compound; system; functional; remark; ΔE_ads (negative means binding) [eV]
hydroxylated α-Al2O3(0001) (15.3 bridging OH per nm²) with adsorbed POCl3; coverage 0.73 × 10¹⁴ cm⁻², molecular state; r²SCAN+rVV10; not checked against measurements; -0.57
Hf(NEt2)4 adsorbed on amorphous SiO2 with 4.1 OH per nm²; coverage 0.34 × 10¹⁴ cm⁻², molecular state; r²SCAN+rVV10; "this method missed its lab check; one small patch, and a learned potential made the glass; the surface is metastable, as it has a lower form; at best metastable, as a reacted form is lower in r2SCAN+rVV10"; -1.37
pyridine adsorbed on Si(100)-(2×1), with one H on each dimer atom; coverage 0.85 × 10¹⁴ cm⁻², molecular state; r²SCAN+rVV10; not checked against measurements; -0.30
Mo(CO)6/m-HfO2(-111) adsorption system, fluorinated surface with 18.3 fluorine atoms/nm²; coverage 0.76 × 10¹⁴ cm⁻², molecular state; RPBE-D3//r²SCAN+rVV10; "not checked against measurements; the surface is metastable, as it has a lower form; a bond of the surface opens"; -0.31